{"formula": "tetragonal AgAlGa4Se8", "sg": "#111", "case": "keeping the AgIn4AlSe8 lattice", "xc": "r2SCAN", "bulk elastic modulus [GPa]": 22}
{"formula": "monoclinic Co4Fe4Ge3Si", "sg": "#9", "xc": "HSE12s", "remark": "doubtful: the cells may be in different spin or electronic states, so their differences needn't come from the stated change", "magnetization M [μB per atom]": 1.50}
{"formula": "orthorhombic Cd2Hg3S4Se", "sg": "#44", "xc": "MACE-MPA-0 (machine-learned potential)", "shear modulus (VRH average) [GPa]": 14.16, "aggregate Young's modulus Y (VRH) [GPa]": 38.60, "Hill-averaged Poisson ratio": 0.362, "polycrystalline longitudinal sound velocity [km s⁻¹]": 3.246, "transverse wave speed c_T in a polycrystalline solid [km s⁻¹]": 1.508, "θ_D from the mean sound velocity [K]": 167.4}
{"formula": "Ba2InSbP", "sg": "P21/m", "case": "at 1 GPa", "xc": "r2SCAN", "DOS within ~0.2 eV of E_F [states/eV per atom]": 0.456}
{"formula": "tetragonal Ga2GeMgN4", "sg": "#121", "xc": "HSE06", "length of lattice vector a [Å]": 6.463, "lattice constant b [Å]": 6.463, "cell length c [Å]": 8.806, "mass density [g/cm3]": 5.280, "nearest-neighbor distance averaged over all atoms [Å]": 1.909}
{"formula": "trigonal Nb2Re7", "sg": "#164", "case": "keeping the V2Re7 lattice", "xc": "sX-LDA", "calculated energy gap [eV]": 0.00}
{"formula": "rhombohedral Bi2Ge3Se6", "sg": "#160", "case": "at 2 GPa", "xc": "r²SCAN+rVV10", "relative volume variation [%]": -5.272}
{"formula": "tetragonal Ir2LaZn2", "sg": "#139", "xc": "vdW-DF2", "DOS within ~0.2 eV of E_F [states/eV per atom]": 0.502}
{"formula": "orthorhombic F3NS", "sg": "#62", "xc": "v2-sregTM", "remark": "doubtful", "direction-averaged hole mass m_h (harmonic mean) [m_0]": 3.478}
{"formula": "triclinic C18H14O2Se2", "sg": "#2", "xc": "rVV10", "calculated minimum direct band gap [eV]": 0.947}
{"formula": "spinel MgS4Sc2", "case": "under uniaxial strain of -1.5% in the [001] direction", "xc": "PBEsol", "strain-induced change in total energy [meV/atom]": 0.602, "uniaxial stress (+ tensile, − compressive) [GPa]": -0.566}
{"formula": "trigonal Ga3O14Si2TaZn3", "sg": "#150", "xc": "MACE-MPA-0 (machine-learned potential)", "enthalpy of formation [eV/atom]": -2.19}
{"formula": "HfTi3Si2Ge2", "sg": "Pm", "case": "+0.5% uniaxial strain along [001]", "xc": "PBEsol", "DOS within ~0.2 eV of E_F [states/eV per atom]": 0.302, "strain-induced change in total energy [meV/atom]": 0.196, "uniaxial stress (+ tensile, − compressive) [GPa]": 0.775}
{"formula": "tetragonal Be2Cd3SSe4", "sg": "#119", "case": "-3% equibiaxial strain in (001)", "xc": "PET-OMat-S+D3(BJ) (machine-learned potential)", "V/N [A^3/atom]": 22.0}
{"formula": "hexagonal Al3Co", "sg": "#194", "case": "under uniaxial strain of +0.75% in the [0001] direction", "xc": "rMS-RPBEl", "DOS within ~0.2 eV of E_F [states/eV per atom]": 0.214, "strain-induced change in total energy [meV/atom]": 0.645, "uniaxial stress (+ tensile, − compressive) [GPa]": 2.038}
{"formula": "orthorhombic AlCoErGa", "sg": "#36", "xc": "PET-OMat-S (machine-learned potential)", "remark": "without LO-TO splitting", "maximum zone-center phonon frequency (no LO-TO splitting) [cm⁻¹]": 302}